First-principles data

Crystal; Case; Method; Remark; Result
B on Si's site with added H near the interface of pseudomorphic Si0.75Ge0.25 on Si(001); 7.6 Å into the Si0.75Ge0.25 from interface 1; r2SCAN; "one site in one model; not checked against measurements"; final-minus-initial energy of the passivation reaction, exchanging atoms with molecular H2, at E_F = E_v + E_g/2 of Si0.75Ge0.25 0.73 eV
Mg on Ga's site with added H near the interface of Al2O3 on GaN(0001); 0.6 Å into the GaN from interface 1, the Ga face, (0001), of GaN against Al2O3; r2SCAN; "one site in one model; not checked against measurements"; final-minus-initial energy of the passivation reaction, exchanging atoms with molecular H2, at E_F = E_v + E_g/2 of GaN -0.52 eV
an O vacancy with added H near the interface of Al2O3 on cation-terminated In0.5Ga0.5As(001); 0.1 Å into the In0.5Ga0.5As from interface 1, the upper cation-terminated (001) face of In0.5Ga0.5As against Al2O3; r2SCAN; "one site in one model; the passivant doesn't stay bonded at the defect; not checked against measurements"; final-minus-initial energy of the passivation reaction, exchanging atoms with molecular H2, at E_F = E_v + E_g/2 of In0.5Ga0.5As -0.02 eV
complex of hydrogen with silicon-site carbon close to where Si4O5N2 meets (001)-oriented Si; 3.5 Å into the Si from interface 1; r2SCAN; "one site in one model; not checked against measurements"; defect passivation energy with chemical potentials set by H2 molecules (Fermi energy at Si midgap, negative if exothermic) 0.03 eV
La on Al's site with added H near the interface of amorphous Al2O3 on amorphous InGaZnO4; 1.1 Å into the amorphous Al2O3 from interface 1; HSE06; "one site in one model; includes a wider rearrangement of the stack; not checked against measurements"; energy change on passivation, atoms exchanged with H2 molecules, Fermi level at midgap of amorphous InGaZnO4 (negative if exothermic) -2.11 eV
H at a regular Si–Si bond near the interface of SiO2 on Si0.75Ge0.25(001) held at the Si lattice constant by strain; 1.6 Å into the Si0.75Ge0.25 from interface 1; HISS; "one site in one model; not checked against measurements"; final-minus-initial energy of the passivation reaction, exchanging atoms with molecular H2, at E_F = E_v + E_g/2 of Si0.75Ge0.25 1.14 eV
P_Si with additional H near the interface of HfO2/SiO2 on strained Si0.75Ge0.25(001) (strained to Si); 2.1 Å into the Si0.75Ge0.25 from interface 1, the upper (001) face of Si0.75Ge0.25 against SiO2; HISS; "one site in one model; includes a wider rearrangement of the stack; not checked against measurements"; final-minus-initial energy of the passivation reaction, exchanging atoms with molecular H2, at E_F = E_v + E_g/2 of Si0.75Ge0.25 -0.79 eV